The (1 0 0) surface of FrCuF<sub>3</sub> in No. 140 (film thickness 13.3 Å) was studied in r²SCAN (remark: doubtful), where its work function φ equals 5.75 eV.
Within r2SCAN+D3(BJ), the (1 1 0) surface of Ru<sub>2</sub>RhAl<sub>3</sub> in No. 123 (film thickness 4.2 Å) is found to have a work function φ of 4.77 eV.
The (1 0 0) surface of TiNiSi<sub>2</sub> in No. 129 (film thickness 10.7 Å) was studied in r2SCAN+rVV10, where its work function φ equals 4.58 eV.
Within HSE03, the (1 0 0) surface of Nb<sub>5</sub>Sn in No. 65 (film thickness 9.2 Å) is found to have a work function φ of 4.66 eV.
The (0 0 1) surface of Zr<sub>6</sub>N<sub>2</sub>O in No. 58 (film thickness 14.6 Å) was studied in GGA-PBEsol, where its work function φ equals 3.08 eV.
Within HSE, the (11-20) surface of LaAuCu<sub>2</sub> in No. 160 (film thickness 4.3 Å) is found to have a work function φ of 3.79 eV.
A (100) film of La2NBi (about 7 Å thick, with Y for the outermost La) was studied in GGA-PBEsol, where its work function φ equals 3.13 eV.
Within GGA-PBEsol, the (0 1 0) surface of NbVMo<sub>2</sub>B<sub>4</sub> in No. 38 (film thickness 6.3 Å) is found to have a work function φ of 4.34 eV.
Within mBEEF, the (1 0 0) surface of BaRhGe<sub>3</sub> in No. 107 (film thickness 11.3 Å) is found to have a work function φ of 3.67 eV.
Within r²SCAN, the (11-20) surface of Y4InSnC2 in P-6m2 (8.9 Å film) is found to have a work function φ of 2.68 eV.
The (1 0 0) surface of InAl<sub>8</sub> in No. 139 (film thickness 13.2 Å) was studied in LDA, where its work function φ equals 4.20 eV.
The (10-10) surface of ruthenium monoboride (RuB) in No. 194 (film thickness 7.4 Å) was studied in HSE, where its work function φ equals 5.01 eV.
Within r²SCAN, the (0 0 1) surface of Ni<sub>4</sub>CuSe<sub>8</sub> in No. 216 (film thickness 4.9 Å) is found to have a work function φ of 5.47 eV.
The (100) surface of NiBi in Cmcm (5.5 Å film) was studied in MS-PBEl, where its work function φ equals 4.08 eV.
Within LDA, a (101)-oriented film of Mg<sub>5</sub>Y (~13 Å thick ({301} of the parent tetragonal lattice)) is found to have a work function φ of 3.71 eV.
Within GGA-PBEsol, the (1 0 0) surface of Mo<sub>2</sub>CoB<sub>2</sub> in No. 71 (film thickness 6.3 Å) is found to have a work function φ of 4.58 eV.
Within GGA-PBEsol, the (10-10) surface of KCoCl<sub>3</sub> in No. 194 (film thickness 17.7 Å) is found to have a work function φ of 4.67 eV.
Within HSEsol, the (10-10) surface of Sc<sub>3</sub>RuGa<sub>2</sub>Al<sub>3</sub> in No. 189 (film thickness 5.7 Å) is found to have a work function φ of 3.38 eV.
The (1 0 1) surface of Nb<sub>4</sub>CrSi<sub>3</sub> in No. 140 (film thickness 6.6 Å) was studied in r²SCAN (remark: doubtful), where its work function φ equals 3.97 eV.
A (110) film of Sr3Pd2Ge4 (about 8 Å thick (on the ordered crystal's own axes), with Pt for the outermost Pd) was studied in vdW-DF3-opt2, where its work function φ equals 3.73 eV.
Within vdW-DF-C09, a (010)-oriented film of LaYIrGa (~10 Å thick, indexed on the ordered crystal's axes, outermost Ga replaced by Sn) is found to have a work function φ of 2.75 eV.
Within HISS, the (0 1 0) surface of WIrRh in No. 11 (film thickness 8.7 Å) is found to have a work function φ of 5.19 eV.
Within HSE, the (11-20) surface of ZrTi<sub>2</sub>VN<sub>4</sub> in No. 166 (film thickness 7.5 Å) is found to have a work function φ of 2.73 eV.
The (10-10) surface of CoIn8 in P-62m (20.2 Å film) was studied in LDA, where its work function φ equals 4.17 eV.
The (0 1 0) surface of Ti<sub>3</sub>V<sub>2</sub>C<sub>5</sub> in No. 12 (film thickness 4.2 Å) was studied in GGA-PBEsol, where its work function φ equals 3.88 eV.
Within MS-PBEl, the (0 1 0) surface of IrCuB in No. 43 (film thickness 9.9 Å) is found to have a work function φ of 5.17 eV.
Within r²SCAN, the (1 0 0) surface of Ta<sub>8</sub>Pd in No. 139 (film thickness 19.3 Å) is found to have a work function φ of 3.91 eV.
The (11-20) surface of Mo2C in R-3m (10.4 Å film) was studied in LDA, where its work function φ equals 4.06 eV. Experimentally, Mo2C (phase not stated) has a work function of 4.74 eV.
Within WC, the (110) surface of V8Ru in I4/mmm (18.8 Å film) is found to have a work function φ of 4.40 eV.
The (1 1 0) surface of Sc<sub>4</sub>AuSe<sub>3</sub> in No. 13 (film thickness 9.8 Å) was studied in HLE17, where its work function φ equals 3.76 eV.
The (11-20) surface of YCuSi in No. 187 (film thickness 12.2 Å) was studied in GGA-PBEsol, where its work function φ equals 3.88 eV.
The (1 1 0) surface of Sc<sub>4</sub>NbCo<sub>5</sub> in No. 123 (film thickness 8.7 Å) was studied in r²SCAN, where its work function φ equals 4.06 eV.